We ran DFT-PBEsol on In3GaP4 in Pm-3m, #221 and found that its DOS near EF (about ±0.4 eV) is 0.456 states/eV per atom.
We ran HSE06+D3(BJ) on a Se-for-As substitution (Se_{As}) in AsP3 in R3m, #160 (1 in 16) and found that its DOS near EF (about ±0.4 eV) is 0.134 states/eV per atom.